r2SCAN+rVV10 gives hydroxylated m-HfO2(001) [7.6 bridging OH nm⁻², 7.6 OH nm⁻² → Br] (1.05 nm² slab cell) a mean Bader charge (added Br bonded to 2 Hf) of -0.63 e and a mean Br-Hf bond length (added Br bonded to 2 Hf) of 2.776 Å.
r2SCAN+rVV10 predicts that a rearranged variant of OH/a-SiO2 after 2.8 F-for-OH substitutions per nm² (1.45 nm² slab cell) (remark: one patch of a glass that a learned potential made) has a mean Bader charge (added F bonded to 1 Si) of -0.86 e and a mean F-Si bond length (added F bonded to 1 Si) of 1.573 Å.